First-principles data

compound & space group & theory & mean density of states in a window of roughly ±0.4 eV centred on E$_{F}$ [states/eV per atom] \\
\hline
La$_{4}$CuO$_{7}$ & C2/m, #12 & WC & 0.064 \\